DFT results

Q: What does DFT (r2SCAN) give for Sr$_3$Sn$_4$ (Cmcm)?
A: The reflectance dip wavelength is 420 nm and the dip reflectivity R$_{dip}$ is 49 %.